Calculated properties

* Si-O bond-breaking reaction between the SiON model cluster Si(NHSiH3)2(OH)-OSiH3 and water in aqueous solution, pure water, 3 explicit water molecules added, via the associative pathway: LC-ωPBE-D3(BJ)/SMD//B3LYP-D4 (remark: this method missed its lab check) free energy of activation ΔG_act (25 °C, max. rise from reactants or any prior minimum) 85.0 kJ mol⁻¹, lg(k/s⁻¹) per bond from Eyring theory in pure H2O at 25 °C -2.1